Relaxed structures from a DFT study of interstitial H near the interface of SiO2 on the polar faces of Al0.25Ga0.75N

They can include metastable forms and reference structures, such as a clean host or a free molecule. Learned potentials proposed many of the starting structures, and made any amorphous part.

A periodic cell (Al20Ga59H7N75O73Si33, charge +1), relaxed in HSE06:
267
Lattice="11.4786 0 0 -0.4415 11.4701 0 0.8757 -0.6175 24.9292" pbc="T T T"
N 8.477 7.176 0.493
N 2.287 8.832 0.453
N 4.604 11.059 0.6
N 9.383 4.153 0.692
N 3.278 5.71 0.726
N 0.145 6.44 0.708
N 5.405 7.926 0.696
N 6.222 4.886 0.754
N 10.74 9.559 0.849
N 1.866 0.41 0.877
N 10.351 1.132 0.941
N 7.201 1.898 0.881
N 1.016 3.388 0.859
N 7.761 10.314 0.854
N 4.115 2.688 0.966
Ga 8.01 5.404 1.247
Ga 10.276 7.707 1.226
Ga 4.077 9.294 1.215
Ga 3.727 0.842 1.319
Ga 11.135 4.694 1.335
Ga 1.905 7.028 1.262
Ga 7.2 8.505 1.306
Al 1.038 10.059 1.276
Ga 6.772 0.078 1.355
Ga 8.989 2.39 1.405
Ga 2.77 3.968 1.427
Al 5.001 6.167 1.377
Al 9.467 10.85 1.429
Al 0.574 1.649 1.46
Ga 5.889 3.166 1.507
N 8.011 5.444 3.242
N 10.252 7.714 3.207
N 4.087 9.226 3.224
N 1.083 9.979 3.202
N 6.749 0.084 3.311
N 3.705 0.852 3.299
N 0.604 1.639 3.328
N 11.145 4.687 3.284
N 4.984 6.215 3.281
N 1.951 7.009 3.254
N 7.137 8.48 3.258
N 9.418 10.789 3.307
N 8.945 2.402 3.352
N 5.884 3.201 3.424
N 2.787 3.993 3.366
Ga 10.757 9.494 3.839
Ga 1.928 0.324 3.87
Ga 10.294 1.12 3.91
Ga 4.098 2.652 3.948
Ga 1.006 3.437 3.933
Ga 9.367 4.205 3.914
Al 6.296 4.973 3.916
Al 3.239 5.747 3.9
Ga 0.143 6.478 3.86
Ga 8.491 7.216 3.878
Al 5.4 7.986 3.857
Al 2.365 8.753 3.871
Ga 7.635 10.269 3.906
Ga 4.55 11.017 3.919
Ga 7.183 1.868 3.967
N 1.911 0.337 5.831
N 6.296 4.969 5.819
N 3.208 5.752 5.808
N 0.161 6.446 5.843
N 8.496 7.238 5.835
N 5.388 8.027 5.775
N 2.386 8.732 5.805
N 10.744 9.503 5.79
N 10.279 1.109 5.851
N 7.156 1.834 5.912
N 4.085 2.645 5.902
N 0.967 3.445 5.868
N 9.413 4.204 5.866
N 7.593 10.303 5.873
N 4.57 11.011 5.901
Ga 0.572 1.627 6.432
Ga 8.945 2.393 6.448
Ga 2.749 3.961 6.439
Al 11.152 4.692 6.435
Al 1.902 6.977 6.405
Ga 10.276 7.734 6.431
Al 4.12 9.254 6.443
Ga 1.025 10.012 6.411
Ga 9.407 10.774 6.417
Al 6.742 0.081 6.481
Ga 3.67 0.84 6.478
Ga 5.87 3.186 6.485
Ga 8.057 5.457 6.494
Ga 4.982 6.25 6.483
Ga 7.151 8.495 6.475
N 11.145 4.657 8.325
N 1.907 6.959 8.316
N 6.746 0.092 8.399
N 0.583 1.585 8.377
N 8.921 2.374 8.377
N 2.772 3.925 8.384
N 8.013 5.432 8.449
N 10.247 7.754 8.381
N 7.112 8.461 8.446
N 4.16 9.242 8.372
N 1.027 10.059 8.375
N 9.416 10.754 8.358
N 3.626 0.885 8.48
N 5.833 3.23 8.459
N 5.028 6.256 8.485
Al 1.85 0.339 8.934
Ga 10.252 1.09 8.943
Al 4.081 2.704 8.92
Ga 0.09 6.453 8.908
Ga 2.361 8.757 8.889
Ga 7.165 1.89 9.042
Ga 0.993 3.387 9.006
Ga 9.38 4.15 9.005
Ga 3.249 5.688 9.015
Ga 10.742 9.511 9.033
Ga 7.647 10.253 8.958
Ga 4.56 11.036 9.03
Al 6.299 4.978 9.098
Ga 8.495 7.217 9.079
Al 5.404 8.012 9.142
N 4.034 2.738 10.796
N 0.137 6.47 10.829
N 2.357 8.688 10.833
N 1.798 0.34 10.878
N 10.212 1.099 10.852
N 9.402 4.07 10.924
N 7.838 10.105 10.872
N 7.165 1.972 11.001
N 0.955 3.294 10.959
N 3.179 5.724 11.012
N 8.542 7.182 11.019
N 10.815 9.529 11.038
Ga 3.527 0.972 11.135
N 6.291 5.017 11.067
Al 1.849 6.953 11.145
N 5.334 8.114 11.148
N 4.409 11.092 11.051
H 7.167 10.722 11.296
Al 0.449 1.543 11.502
Ga 5.764 3.245 11.505
Ga 11.164 4.666 11.495
Ga 1.13 10.001 11.497
Ga 9.492 10.804 11.547
Al 8.959 2.347 11.557
Ga 2.679 3.914 11.662
Ga 8.166 5.386 11.669
Ga 10.32 7.7 11.721
Ga 7.233 8.429 11.704
Al 3.917 9.351 11.688
Ga 4.931 6.266 11.795
Ga 6.188 0.674 12.005
O 11.653 0.929 13.113
O 5.351 2.047 13.067
O 2.715 9.672 13.122
O 6.502 11.02 13.099
O 9.222 2.061 13.249
H 2.78 3.766 13.178
O 11.399 5.152 13.22
H 10.552 7.833 13.234
O 8.723 5.243 13.38
O 7.66 8.751 13.464
O 4.993 6.07 13.613
O 9.078 10.991 13.698
Si 10.265 1.055 13.942
Si 7.559 10.247 14.014
Si 10.119 5.234 14.184
Si 5.337 2.331 14.704
O 3.354 7.715 14.74
Si 3.03 9.282 14.717
O 6.462 3.489 14.845
O 4.376 10.127 14.948
Si 4.192 6.349 14.988
O 3.832 2.719 15.122
O 10.242 3.977 15.187
O 3.046 5.211 15.213
O 10.147 6.538 15.177
O 5.779 1.024 15.515
O 10.658 1.438 15.455
O 6.952 10.422 15.502
O 1.235 3.177 15.658
Si 2.753 3.734 15.807
O 1.882 9.556 15.817
O 7.831 5.599 15.939
Si 5.435 10.92 15.866
Si 11.138 2.922 15.984
Si 7.218 4.095 16.147
O 5.12 6.512 16.342
Si 9.021 6.682 16.311
O 8.691 8.275 16.521
O 10.933 9.692 16.671
O 8.236 3.006 16.758
O 6.033 4.247 17.241
Si 0.981 9.412 17.174
O 3.045 3.799 17.37
Si 9.492 9.408 17.377
O 4.996 10.614 17.371
O 10.716 3.031 17.553
Si 5.655 5.749 17.708
O 8.597 10.736 17.655
O 9.539 6.209 17.767
O 1.084 7.955 17.921
Si 9.171 2.959 18.093
O 1.465 10.556 18.232
O 6.984 6.28 18.521
Si 3.166 4.622 18.739
O 4.432 5.638 18.743
Si 5.423 -0.425 18.936
O 8.97 1.587 18.895
O 1.864 5.559 18.938
Si 8.502 5.785 18.941
O 9.897 8.92 18.867
Si 8.51 0.052 18.998
O 4.511 0.908 19.111
O 8.689 4.174 19.064
O 6.937 -0.008 19.232
Si 1.414 7.076 19.273
Si 1.714 -0.361 19.758
O 3.404 3.44 19.798
O 4.486 9.749 19.793
O 2.124 1.186 19.961
O 2.648 7.825 19.994
Si 3.603 1.866 20.075
Si 9.991 9.844 20.204
O 11.221 10.877 20.178
O 8.96 6.498 20.306
O 11.626 6.886 20.289
O 8.694 10.783 20.296
Si 3.299 9.117 20.712
O 2.174 10.272 20.799
Si 10.237 7.129 21.077
O 10.103 8.722 21.338
O 4.351 1.905 21.499
O 5.778 -0.247 22.106
O 3.644 8.663 22.239
Si 5.237 1.168 22.605
O 10.119 6.47 22.586
O 5.351 4.204 23.232
O 1.565 7.307 23.249
O 6.139 8.637 23.182
O 11.473 4.274 23.298
O 6.425 1.945 23.391
O 10.188 1.918 23.392
O 8.773 4.111 23.395
O 2.752 4.699 23.351
O 7.394 6.259 23.403
O 1.534 0.87 23.522
Si 2.704 8.377 23.55
Ga 6.009 10.375 23.535
O 8.193 -0.563 23.591
O 4.668 6.614 23.555
O 8.725 8.331 23.568
O 4.112 0.666 23.74
Ga 7.011 3.72 23.728
Ga 1.189 5.568 23.68
Si 8.951 6.746 23.679
O 2.014 9.861 23.684
O 10.324 10.347 23.655
Si 10.199 3.462 23.802
Si 6.143 7.233 23.847
Ga 11.266 0.593 23.886
Si 4.199 5.077 23.85
Si 2.71 -0.057 24.045
Si 8.849 9.852 24.015
H 8.035 1.251 24.786
H 1.921 2.749 24.765
H 11.561 9.043 24.759
H 5.088 2.105 24.883

A periodic cell (Al20Ga59H7N75O73Si33, charge +1), relaxed in HSE06:
267
Lattice="11.4786 0 0 -0.4415 11.4701 0 0.8757 -0.6175 24.9292" pbc="T T T"
N 8.513 7.155 0.497
N 2.33 8.814 0.465
N 4.645 11.045 0.59
N 9.431 4.137 0.683
N 6.263 4.874 0.75
N 3.321 5.695 0.723
N 0.189 6.424 0.709
N 5.441 7.917 0.694
N 10.778 9.541 0.849
N 1.911 0.4 0.879
N 10.399 1.115 0.931
N 7.25 1.885 0.872
N 1.06 3.373 0.85
N 7.804 10.309 0.864
N 4.158 2.67 0.953
Ga 8.055 5.382 1.246
Ga 10.32 7.689 1.228
Ga 4.12 9.284 1.221
Ga 3.773 0.826 1.318
Ga 11.181 4.678 1.335
Ga 1.949 7.01 1.269
Ga 7.241 8.495 1.305
Al 1.078 10.046 1.273
Ga 6.811 0.068 1.351
Ga 9.039 2.374 1.401
Ga 2.815 3.951 1.42
Al 5.045 6.155 1.375
Al 9.515 10.837 1.432
Al 0.618 1.637 1.457
Ga 5.932 3.15 1.494
N 8.068 5.424 3.234
N 10.308 7.697 3.208
N 4.139 9.207 3.226
N 1.134 9.96 3.198
N 6.8 0.067 3.305
N 3.759 0.832 3.293
N 0.656 1.624 3.321
N 9.005 2.385 3.347
N 11.201 4.669 3.281
N 5.037 6.198 3.278
N 2.004 6.991 3.257
N 7.19 8.461 3.256
N 9.479 10.774 3.306
N 5.937 3.183 3.407
N 2.839 3.975 3.356
Ga 10.815 9.477 3.846
Ga 1.978 0.305 3.86
Ga 10.354 1.103 3.916
Ga 4.152 2.636 3.936
Ga 1.061 3.417 3.934
Ga 9.425 4.189 3.913
Al 6.354 4.951 3.903
Al 3.292 5.726 3.897
Ga 0.198 6.458 3.864
Ga 8.548 7.195 3.874
Al 5.455 7.967 3.858
Al 2.416 8.736 3.874
Ga 7.695 10.254 3.892
Ga 4.603 10.996 3.917
Ga 7.24 1.854 3.951
N 1.968 0.314 5.81
N 6.367 4.94 5.8
N 3.265 5.728 5.804
N 0.228 6.424 5.844
N 8.568 7.214 5.828
N 5.453 8 5.779
N 2.444 8.713 5.81
N 10.811 9.485 5.8
N 10.35 1.089 5.857
N 7.224 1.816 5.888
N 4.146 2.628 5.881
N 1.03 3.421 5.867
N 9.48 4.192 5.863
N 7.665 10.286 5.852
N 4.63 10.979 5.898
Al 6.813 0.063 6.448
Ga 0.65 1.601 6.444
Ga 9.012 2.379 6.431
Ga 2.81 3.934 6.443
Al 11.221 4.671 6.442
Al 1.965 6.956 6.408
Ga 10.346 7.712 6.435
Ga 7.231 8.483 6.448
Al 4.177 9.22 6.443
Ga 1.092 10.005 6.427
Ga 9.47 10.754 6.426
Ga 3.721 0.823 6.452
Ga 5.932 3.158 6.468
Ga 8.118 5.437 6.496
Ga 5.048 6.204 6.46
N 6.818 0.08 8.349
N 11.225 4.636 8.333
N 1.977 6.939 8.323
N 3.689 0.862 8.42
N 0.683 1.553 8.39
N 9.002 2.368 8.353
N 5.902 3.187 8.431
N 2.84 3.893 8.385
N 5.107 6.184 8.449
N 10.332 7.733 8.384
N 7.215 8.453 8.411
N 4.224 9.187 8.402
N 1.108 10.059 8.397
N 9.48 10.738 8.374
N 8.074 5.414 8.455
Ga 10.342 1.092 8.912
Al 4.149 2.657 8.917
Ga 0.167 6.428 8.928
Ga 2.391 8.73 8.911
Ga 4.612 11.049 8.918
Al 1.962 0.331 9.022
Ga 7.246 1.878 9.004
Ga 1.065 3.355 9.033
Ga 9.455 4.14 9
Ga 3.32 5.656 9.008
Al 5.535 7.918 9.036
Ga 10.827 9.497 9.041
Ga 7.698 10.249 8.974
Al 6.365 4.906 9.114
Ga 8.576 7.204 9.073
N 10.312 1.117 10.812
N 4.118 2.682 10.765
N 9.469 4.079 10.916
N 0.22 6.464 10.852
N 2.433 8.681 10.911
N 7.732 10.266 10.92
N 4.57 11.004 10.927
N 1.974 0.343 10.973
N 7.276 1.861 10.967
N 1.016 3.265 10.994
N 3.254 5.692 10.991
N 8.604 7.208 11.014
N 5.499 7.975 11.002
N 10.878 9.541 11.032
N 6.353 4.885 11.085
Al 4.168 9.222 11.144
Al 1.937 6.928 11.186
Ga 3.764 0.935 11.342
Ga 9.506 10.816 11.377
Ga 6.82 0.075 11.511
Al 9.042 2.345 11.519
Ga 11.234 4.65 11.516
Al 0.537 1.488 11.557
Ga 5.85 3.04 11.579
Ga 2.78 3.856 11.633
Ga 8.201 5.38 11.64
Ga 10.39 7.709 11.714
Ga 7.317 8.494 11.672
Ga 1.182 10.029 11.695
Ga 5.019 6.168 11.767
O 11.556 0.754 13.103
O 5.161 2.03 13.064
O 9.262 2.085 13.213
H 2.856 3.787 13.158
O 11.398 5.157 13.245
H 10.579 7.852 13.232
O 6.192 11.06 13.258
O 8.713 5.288 13.361
O 2.01 9.862 13.37
O 7.518 8.814 13.473
O 4.953 6.16 13.599
H 4.696 10.532 13.905
O 8.852 11.059 13.923
Si 10.194 1.015 13.966
Si 7.379 10.29 14.081
Si 10.097 5.265 14.175
Si 5.223 2.398 14.645
O 3.31 7.864 14.59
Si 2.718 9.345 14.692
O 4.168 10.352 14.741
O 6.389 3.532 14.756
Si 4.114 6.466 14.938
O 3.752 2.831 15.152
O 10.154 4.016 15.19
O 2.958 5.34 15.192
O 10.12 6.571 15.169
O 10.651 1.481 15.441
O 5.65 1.128 15.577
O 6.692 10.369 15.573
O 1.155 3.286 15.653
Si 2.671 3.854 15.798
O 7.751 5.679 15.874
Si 5.264 11.041 15.909
Si 11.068 2.972 15.975
Si 7.12 4.176 16.055
O 1.989 9.579 16.081
O 4.999 6.661 16.32
Si 8.966 6.725 16.272
O 8.672 8.327 16.486
O 8.12 3.087 16.698
O 10.954 9.695 16.655
O 5.909 4.356 17.119
Si 0.94 9.424 17.314
Si 9.491 9.453 17.329
O 4.623 10.614 17.295
O 2.931 3.916 17.366
O 10.601 3.059 17.538
O 8.607 10.798 17.544
Si 5.554 5.84 17.651
O 9.447 6.243 17.739
Si 9.042 3.008 18.036
O 1.026 7.949 17.999
O 1.341 10.569 18.392
O 6.893 6.342 18.466
O 4.361 5.699 18.721
O 8.782 1.626 18.81
Si 3.11 4.664 18.763
O 9.886 9.014 18.84
Si 5.271 -0.441 18.874
Si 8.415 0.067 18.865
Si 8.398 5.824 18.902
O 6.833 -0.117 18.956
O 8.562 4.211 19.023
O 4.441 0.924 19.123
O 1.803 5.566 19.062
Si 1.344 7.085 19.355
O 3.388 3.451 19.78
O 4.381 9.76 19.779
Si 1.624 -0.33 19.911
O 2.078 1.212 20.076
Si 3.565 1.888 20.112
O 2.565 7.846 20.079
Si 9.884 9.901 20.206
O 8.578 10.837 20.194
O 8.857 6.52 20.275
O 11.526 6.937 20.321
O 11.129 10.918 20.345
Si 3.239 9.138 20.765
O 2.121 10.296 20.914
Si 10.117 7.158 21.066
O 9.909 8.747 21.314
O 4.367 1.922 21.506
O 5.832 -0.238 22.073
O 3.67 8.685 22.265
Si 5.267 1.163 22.592
O 10.072 6.471 22.556
O 5.39 4.212 23.218
O 6.158 8.628 23.169
O 11.49 4.292 23.281
O 1.609 7.288 23.253
O 6.446 1.942 23.386
O 10.244 1.91 23.378
O 8.806 4.094 23.395
O 2.788 4.673 23.351
O 7.402 6.239 23.41
O 1.576 0.845 23.512
Ga 6.041 10.369 23.515
O 8.227 -0.579 23.585
O 4.681 6.614 23.558
O 8.724 8.312 23.614
Si 2.743 8.355 23.577
O 10.355 10.325 23.647
O 4.153 0.623 23.72
Ga 7.043 3.716 23.725
Ga 1.231 5.551 23.682
Si 8.954 6.727 23.696
O 2.03 9.829 23.727
Si 10.238 3.452 23.795
Si 4.233 5.068 23.849
Si 6.161 7.229 23.847
Ga 11.306 0.572 23.879
Si 2.747 -0.081 24.049
Si 8.882 9.839 24.025
H 8.088 1.236 24.778
H 1.965 2.735 24.756
H 11.601 9.024 24.76
H 5.134 2.084 24.87

A periodic cell (Al20Ga59H7N75O73Si33, net moment 1 μB), relaxed in HSE06:
267
Lattice="11.4786 0 0 -0.4415 11.4701 0 0.8757 -0.6175 24.9292" pbc="T T T"
N 8.529 7.164 0.499
N 2.347 8.824 0.456
N 4.667 11.059 0.586
N 9.451 4.148 0.681
N 6.28 4.884 0.742
N 3.338 5.705 0.72
N 0.206 6.435 0.71
N 5.457 7.93 0.693
N 1.08 3.385 0.848
N 10.799 9.554 0.845
N 1.933 0.414 0.869
N 10.42 1.124 0.925
N 7.272 1.899 0.864
N 4.179 2.683 0.941
N 7.829 10.324 0.862
Ga 10.341 7.703 1.234
Ga 4.137 9.298 1.222
Ga 3.793 0.841 1.318
Ga 11.201 4.689 1.341
Ga 8.073 5.391 1.25
Ga 1.967 7.023 1.272
Ga 7.261 8.509 1.308
Al 1.1 10.06 1.272
Ga 6.834 0.083 1.351
Ga 9.062 2.385 1.403
Ga 2.835 3.961 1.424
Al 5.063 6.165 1.374
Al 9.538 10.849 1.439
Al 0.64 1.649 1.456
Ga 5.952 3.162 1.493
N 8.093 5.441 3.232
N 10.335 7.715 3.209
N 4.163 9.226 3.216
N 1.16 9.979 3.19
N 6.828 0.086 3.297
N 3.782 0.852 3.284
N 0.683 1.641 3.316
N 9.033 2.402 3.344
N 11.227 4.687 3.282
N 5.061 6.214 3.271
N 2.029 7.01 3.25
N 7.217 8.479 3.252
N 9.508 10.791 3.308
N 5.963 3.201 3.401
N 2.863 3.994 3.354
Ga 2.005 0.322 3.868
Ga 10.383 1.12 3.924
Ga 4.177 2.653 3.941
Ga 1.087 3.433 3.942
Ga 9.452 4.207 3.92
Al 6.378 4.97 3.906
Al 3.316 5.746 3.902
Ga 0.226 6.477 3.874
Ga 8.574 7.214 3.881
Al 5.48 7.985 3.855
Al 2.441 8.756 3.875
Ga 10.845 9.496 3.858
Ga 7.721 10.272 3.898
Ga 4.63 11.017 3.914
Ga 7.267 1.873 3.954
N 2 0.334 5.809
N 6.396 4.966 5.796
N 3.292 5.757 5.802
N 0.262 6.448 5.846
N 8.599 7.238 5.828
N 5.484 8.023 5.761
N 2.473 8.739 5.796
N 10.85 9.508 5.806
N 7.697 10.309 5.849
N 10.387 1.112 5.858
N 7.258 1.842 5.884
N 4.175 2.651 5.877
N 1.059 3.441 5.87
N 9.513 4.216 5.864
N 4.663 11.008 5.875
Ga 9.047 2.4 6.439
Ga 2.841 3.961 6.447
Al 2 6.993 6.426
Ga 10.379 7.735 6.447
Al 4.208 9.249 6.436
Ga 9.505 10.777 6.433
Al 6.84 0.087 6.452
Ga 3.756 0.84 6.463
Ga 0.689 1.62 6.463
Ga 5.962 3.184 6.47
Al 11.255 4.697 6.453
Ga 8.146 5.46 6.502
Ga 5.077 6.237 6.469
Ga 7.255 8.505 6.455
Ga 1.135 10.027 6.454
N 6.852 0.11 8.339
N 11.263 4.67 8.34
N 2.016 6.989 8.334
N 4.264 9.223 8.345
N 3.731 0.885 8.412
N 0.729 1.576 8.404
N 9.046 2.393 8.355
N 5.935 3.22 8.422
N 2.872 3.925 8.38
N 5.136 6.225 8.444
N 10.367 7.758 8.389
N 7.24 8.479 8.406
N 1.16 10.088 8.416
N 9.524 10.764 8.373
N 8.107 5.439 8.455
Ga 10.386 1.117 8.928
Al 4.18 2.676 8.91
Ga 0.215 6.465 8.948
Ga 7.279 1.907 8.998
Ga 1.102 3.384 9.043
Ga 9.492 4.167 9.008
Ga 3.35 5.693 9.012
Ga 2.479 8.782 8.975
Ga 10.877 9.522 9.047
Ga 7.732 10.277 8.96
Ga 4.646 11.052 8.96
Al 2.022 0.359 9.063
Al 6.387 4.945 9.112
Ga 8.604 7.235 9.075
Al 5.538 7.978 9.063
N 4.145 2.721 10.742
N 10.364 1.139 10.829
N 9.509 4.104 10.92
N 0.271 6.499 10.875
N 2.51 8.736 10.949
N 7.776 10.291 10.893
N 4.641 11.049 10.913
N 2.044 0.378 11.018
N 7.319 1.914 10.952
N 1.052 3.3 10.997
N 3.285 5.73 10.985
N 8.641 7.228 11.012
N 5.536 8.001 10.988
N 10.917 9.563 11.027
N 6.374 4.918 11.082
Al 1.991 6.991 11.204
Ga 3.862 0.979 11.436
Ga 9.54 10.829 11.36
Ga 6.874 0.113 11.492
Al 9.081 2.367 11.534
Ga 5.873 3.069 11.539
Ga 11.273 4.684 11.523
Al 4.252 9.286 11.54
Al 0.594 1.518 11.582
Ga 2.823 3.895 11.617
Ga 8.223 5.403 11.624
Ga 7.333 8.52 11.642
Ga 10.422 7.74 11.719
Ga 1.225 10.044 11.713
Ga 5.046 6.224 11.762
O 5.062 1.979 13.001
O 11.623 0.839 13.146
H 2.893 3.829 13.141
O 9.283 2.065 13.223
H 10.565 7.858 13.242
O 6.869 -0.145 13.268
O 11.365 5.149 13.268
O 8.67 5.245 13.361
O 7.518 8.882 13.429
O 1.728 9.764 13.484
O 4.906 6.184 13.604
H 4.427 10.007 13.786
Si 10.234 1.012 13.981
O 8.971 11.022 13.983
Si 7.436 10.357 14.054
Si 10.052 5.243 14.177
Si 5.134 2.303 14.598
O 3.106 7.743 14.635
O 6.302 3.441 14.738
Si 2.558 9.242 14.723
O 4.057 10.169 14.73
Si 4.039 6.426 14.935
O 3.667 2.735 15.122
O 10.105 4.01 15.213
O 2.942 5.25 15.196
O 10.039 6.554 15.167
O 5.527 1.022 15.509
O 10.622 1.471 15.481
O 6.648 10.317 15.51
O 1.098 3.27 15.686
Si 2.63 3.78 15.799
Si 5.189 10.929 15.802
O 7.668 5.625 15.852
Si 11.013 2.963 16.001
Si 7.035 4.117 16.025
O 1.919 9.526 16.148
O 4.924 6.637 16.324
Si 8.878 6.675 16.263
O 8.573 8.27 16.507
O 8.044 3.048 16.687
O 10.864 9.639 16.657
O 5.829 4.316 17.09
O 4.593 10.546 17.235
Si 0.841 9.379 17.337
Si 9.4 9.405 17.325
O 2.911 3.829 17.367
O 8.516 10.749 17.538
O 10.525 3.05 17.561
Si 5.482 5.798 17.636
O 9.366 6.177 17.726
Si 8.96 2.971 18.029
O 0.933 7.904 18.022
O 1.225 10.533 18.412
O 6.82 6.294 18.462
O 4.301 5.639 18.72
O 8.707 1.583 18.795
Si 3.052 4.602 18.753
O 9.811 8.984 18.841
Si 4.751 10.986 18.803
Si 8.329 0.026 18.853
Si 8.323 5.774 18.897
O 6.747 -0.145 18.956
O 8.467 4.161 19.029
O 1.741 5.509 19.034
O 4.348 0.877 19.053
Si 1.289 7.027 19.351
O 4.292 9.734 19.734
O 3.307 3.399 19.788
Si 1.544 -0.38 19.934
O 2.035 1.148 20.119
Si 3.519 1.832 20.09
O 2.525 7.773 20.069
Si 9.806 9.873 20.204
O 8.495 10.801 20.185
O 8.804 6.473 20.265
O 11.478 6.883 20.327
O 11.045 10.895 20.374
Si 3.183 9.085 20.736
O 2.031 10.207 20.911
Si 10.063 7.12 21.052
O 9.844 8.708 21.301
O 4.387 1.876 21.447
O 5.84 -0.258 22.072
O 3.657 8.653 22.231
O 10.045 6.454 22.549
Si 5.282 1.155 22.563
O 5.394 4.208 23.219
O 6.159 8.633 23.166
O 6.463 1.946 23.344
O 11.499 4.305 23.275
O 1.602 7.302 23.262
O 10.267 1.917 23.375
O 8.815 4.086 23.392
O 2.797 4.687 23.35
O 7.406 6.243 23.415
O 1.591 0.849 23.501
Ga 6.058 10.375 23.52
O 8.246 -0.575 23.58
O 4.693 6.617 23.555
O 8.73 8.317 23.624
Si 2.752 8.36 23.568
O 10.371 10.328 23.63
O 4.165 0.649 23.703
Ga 7.051 3.715 23.72
Ga 1.24 5.562 23.687
Si 8.956 6.731 23.705
O 2.065 9.844 23.713
Si 10.252 3.459 23.794
Ga 11.323 0.574 23.875
Si 4.243 5.073 23.852
Si 6.169 7.237 23.851
Si 2.768 -0.067 24.041
Si 8.901 9.847 24.026
H 8.115 1.249 24.77
H 1.985 2.751 24.754
H 11.619 9.034 24.755
H 5.146 2.096 24.858
